Computed values

When Ti$_{3}$ZrO$_{8}$ in C222 is calculated with GGA-PBEsol, the average distance from Zr to its 6 nearest neighbors is 2.065 Å.